Calculated properties

Q: What does ωB97M-V//r2SCAN+rVV10 give for bis(ethylcyclopentadienyl)ruthenium adsorbed on a full inhibitor layer of (dimethylamino)dimethyl(octyl)silane (bound by SiMe2(nOct)(NMe2) + H* → SiC10H23* + C2H7N; 2.8 per nm²) on amorphous SiO2 with 4.1 OH per nm² (1.45 nm² cell) (remark: not checked against measurements; one patch of a glass that a learned potential made; the slab has a lower form)?
A: The molecular adsorption energy (negative if bound) is -1.26 eV.

Q: What does transition-state theory on optB88-vdW//r2SCAN+rVV10 give for the reaction Hf(MeCp)2Me2 → C14H19Hf* + H* (by C-H scission, with the H going to the surface's N; Hf(MeCp)2Me2 = dimethylbis(methylcyclopentadienyl)hafnium) on pristine TiN(100) (surface cell area 1.78 nm², p = 10 Pa) (remark: r2SCAN+rVV10 missed its lab check on sticking probabilities; the product can fall back, so it assumes a further step that takes 1 s; with estimated vibrations)?
A: The log10 of the net rate per site in s⁻¹, ignoring competing reactions (150 °C) is -13.9, the log10 of the net rate per site in s⁻¹, ignoring competing reactions (250 °C) is -14.2, the log10 of the net rate per site in s⁻¹, ignoring competing reactions (350 °C) is -14.4 and the log10 of the net rate per site in s⁻¹, ignoring competing reactions (450 °C) is -14.5.

Q: What does optB88-vdW//r2SCAN+rVV10 give for the reaction [C5H4N]* + HfCp2Me2 → Me* + [C5H4N]Hf(C5H5)2Me* (HfCp2Me2 = bis(cyclopentadienyl)dimethylhafnium) at a full inhibitor layer of pyridine (bound by pyridine → C5H4N* + ½ H2; 4.7 per nm²), less one molecule per cell, on bare Cu(111) (1.48 nm² cell) (remark: not checked against measurements)?
A: The reaction energy (from the separated reactants to the adsorbed products) is 0.89 eV.

Task: estimate the transition-state theory on optB88-vdW//r2SCAN+rVV10 result for the reaction [C8H17S]* + HfCl4 → Cl* + [C8H17S]HfCl3 at a full inhibitor layer of 1-octanethiol (bound by OctSH → C8H17S* + ½ H2; 6.1 per nm²) on clean W(110) (surface cell area 1.48 nm², p = 10 Pa) (remark: not checked against measurements; from a constrained structure, not a true saddle; the final products' energy is unknown; the top may be a constrained point on the way into the layer; with estimated vibrations).
Answer: log10 of the net rate per site in s⁻¹, ignoring competing reactions (150 °C) -63.8, log10 of the net rate per site in s⁻¹, ignoring competing reactions (250 °C) -51.8 and log10 of the net rate per site in s⁻¹, ignoring competing reactions (350 °C) -43.7